{"formula": "hydroxylated (101) surface of α-cristobalite SiO2, 4.9 OH nm⁻², all single silanols", "case": "reaction O-Fe(C5H5)* + H2S → O-Fe(SH)* + CpH (co-reactant's ligand exchange; following O-H* + FeCp2 → O-Fe(C5H5)* + CpH; the grafted Fe is bonded to one O and one OH of the surface), 1.63 nm² supercell", "xc": "r2SCAN+rVV10", "zero-point correction to E_a from the adsorbed state [eV]": -0.10, "ΔE_ZPE of the TS with respect to the separated reactants [eV]": -0.02, "ΔE_ZPE of adsorption, prior to reaction [eV]": 0.08, "ZPE(separated products) − ZPE(separated reactants) [eV]": 0.08}
{"formula": "fluorinated wurtzite ZnO(10-10), with 11.9 F per nm²", "case": "ligand transfer F* + SiHCl3 → Cl* + SiHFCl2, which hands Cl to a top Zn atom (originally bonded to 4 F and 1 O), 1.34 nm² cell", "xc": "r2SCAN+rVV10", "remark": "the saddle covers only a later part of the step; the surface is metastable, as it has a lower form", "zero-point vibrational energy correction to the barrier from the adsorbed state [eV]": 0.04, "ZPVE correction to the saddle-point energy relative to isolated reactants [eV]": 0.05}
{"formula": "Si0.5Ge0.5(100)-(2×1), with one F on each dimer atom", "case": "etch step (*Ge)GeF3 + HF(g) → *GeH + GeF4(g) (HF breaking the last Ge-Ge back bond; once the site has reacted with 2 F2), 1.22 nm² supercell", "xc": "r2SCAN+rVV10", "remark": "one random arrangement of the alloy", "zero-point vibrational energy correction to the barrier from the adsorbed state [eV]": -0.13, "ZPVE correction to the saddle-point energy relative to isolated reactants [eV]": -0.06, "zero-point vibrational energy correction to the adsorption energy before reaction [eV]": 0.07, "ZPVE correction to ΔE_rxn (separated products relative to separated reactants) [eV]": 0.00}
{"formula": "hydroxylated monoclinic-phase HfO2(001) at 7.6 bridging OH per nm²", "case": "reaction O-H* + O-InMe2* → (O)2InMe* + CH4 (later ligand exchange; following O-H* + InMe3 → O-InMe2* + CH4; the grafted In is bonded to two O of the surface), cell area 1.06 nm²", "xc": "r2SCAN+rVV10", "zero-point-energy contribution to the activation barrier [eV]": -0.15, "zero-point correction to the reaction energy to the separated products [eV]": -0.04}
{"formula": "Ge(111), with one H on each top Ge atom", "case": "etch step (*Ge)3Ge(OCH3) + HCl(g) → (*Ge)2GeCl(OCH3) + *GeH (HCl breaking the Ge-Ge back bond), 1.25 nm² cell", "xc": "r2SCAN+rVV10", "zero-point vibrational energy correction to the barrier from the adsorbed state [eV]": -0.09, "ZPVE correction to the saddle-point energy relative to isolated reactants [eV]": -0.04, "zero-point vibrational energy correction to the adsorption energy before reaction [eV]": 0.05, "ΔZPE of reaction (separated reactants → product) [eV]": 0.05}
{"formula": "Si(100)-(2×1):Cl with one Cl per dimer atom", "case": "etch step (*Si)2(*SiCl)SiCl → the surface without it + SiCl2(g) (SiCl2 leaving, with its neighbour's Cl; doped with P; P in place of a subsurface Si, two bonds from the site), cell area 1.18 nm²", "xc": "r2SCAN+rVV10", "remark": "a state is metallic, and so sensitive to the k-mesh; the saddle covers only part of the step", "ΔZPE‡ [eV]": -0.08}